Crystal; Space group; System; Functional; Remark; Result
single Au adatom on Au(111) under 1.5% biaxial tensile strain; -; -; RPBE; not checked against measurements; adatom migration barrier for hopping in the most favourable direction 0.132 eV
pre-reactive complex for the protonolysis reaction TaCl5 + HCOOH → Ta(HCOO)Cl4 + HCl in the gas phase; -; multiplicity = 1; PBE0-D3(BJ)//ωB97X-D3(BJ); not checked against measurements; ΔH(298 K) relative to separated reactants -82.1 kJ/mol
electron-impact ion-pair formation from gas-phase Ti(SH) giving Ti⁺ + SH⁻; -; -; PBE0-D3(BJ)//ωB97X-D3(BJ); not checked against measurements; thermodynamic threshold energy at 0 K 7.73 eV
MoSi2; I4/mmm; free-standing (110) slab, 1.81 nm thick,, 8 atomic planes, ordered array of 5.6 N adatoms per nm² on the upper surface; r2SCAN; -; density of states at the Fermi energy per conductor atom 0.269 states/(eV atom)
the reaction CH3C(CH)O* → CH3CCH* + O* on Al/Rh-terminated RhAl(110); -; -; optB88-vdW//rev-vdW-DF2; the same calculation in rev-vdW-DF2 missed its lab check; activation barrier relative to the adsorbed reactant 0.81 eV
fcc Cu symmetric tilt Σ5 (310)/[001] GB with Te solute; -; areal solute density 1/0.81 nm⁻²; RPBE; only its sign in r2SCAN was checked against measurements; Δ(2γ_int) per solute atom in the Rice-Wang model, solute at its most stable site on either fracture surface (negative = embrittling) -1.81 eV
Al-doped HfO2/SiO2 gate stack on Si(001); -; "O atom (bonded to 2 Si at 1.62 to 1.63 Å with an angle of 125°; 2.5 Å into the amorphous SiO2 from the SiO2/HfO2 interface nearest the channel's upper face) in a stack"; HSE06 ΔSCF; "atoms' shifts narrowly missed their lab check; one small model of the interface"; O 1s core-level shift relative to the mean binding energy inside the amorphous SiO2 on the channel's top face 0.30 eV
AlEt3 adsorbed on bare Si(100), with buckled dimers (p(2×2)); -; molecularly adsorbed at 0.85 per nm²; r2SCAN+rVV10; at best metastable, as a reacted form is lower in r2SCAN+rVV10; "energy cost of deforming the surface to its adsorbed geometry 0.16 eV; E(adsorbate in adsorbed geometry) − E(relaxed free adsorbate) 0.58 eV; interaction energy between the distorted adsorbate and distorted surface -2.21 eV; adsorption energy contribution from nonlocal vdW correlation -0.51 eV"
excess Ru atom in non-crystalline AlN; -; defect charge -1, E_F at mid-gap, mean over cells (lowest-energy site in each); HSE06 on r2SCAN geometries; "not checked against measurements; a learned potential made the glass"; E_sol (ref. free Ru atom) -2.30 eV
pristine Pt(111); -; "surface Pt atom (bonded to 9 Pt, and to Cl of the adsorbate; level with the adsorbate-free surface's top heavy atom; one of 3 alike) beside the adsorbed product of the step MoO2Cl2 → MoO2Cl* + Cl*, surface coverage 0.94 nm⁻²"; r2SCAN on r2SCAN+rVV10 geometries; "the program warned about the relaxation's electronic state; the product may have lower forms"; "atoms-in-molecules (AIM) charge on Pt in the ground state 0.06 e; q_Bader(Pt) with the core hole (hole charge included) 0.10 e"
bare Ru(0001) surface; -; "reaction Hf(NMe2)4 → C8H23HfN4* + H* (by C-H scission; Hf(NMe2)4 = tetrakis(dimethylamido)hafnium) at a full inhibitor layer of 3-hexyne (bound by hexyne → C6H9* + ½ H2; 3.2 per nm²), less one molecule per cell,, A = 1.57 nm², P = 10 Pa"; transition-state theory on optB88-vdW//r2SCAN+rVV10; "not checked against measurements; assumes that the H is carried off; with estimated vibrations"; "common logarithm of the net per-site reaction rate in s⁻¹ at 150 °C, competition from other reactions ignored -8.3; common logarithm of the net per-site reaction rate in s⁻¹ at 250 °C, competition from other reactions ignored -8.0; common logarithm of the net per-site reaction rate in s⁻¹ at 350 °C, competition from other reactions ignored -7.8"
W_Ga with added F near the a-Al2O3/a-InGaZnO4 interface; -; 6.7 angstroms inside the InGaZnO4 (amorphous) from interface 1; HSE06; "one site in one model; includes a wider rearrangement of the stack; not checked against measurements"; "dissociation energy for release of a free F atom, E_F = E_VBM of a-InGaZnO4 1.30 eV; energy gain on capture of a free F atom (positive if bound), Fermi level at the centre of the a-InGaZnO4 gap 2.61 eV; energy required to remove the F atom to a free atom, with the Fermi level at the CBM of amorphous InGaZnO4 3.92 eV"